[N12] B2 CoGa (space group Pm-3m): density of states within about 0.4 eV of the Fermi level = 0.619 states/eV per atom
[r²SCAN+D3(BJ)] ScAl2Si(100) surface (space group I-4m2), 5.8 Å slab: calculated band gap = 0.00 eV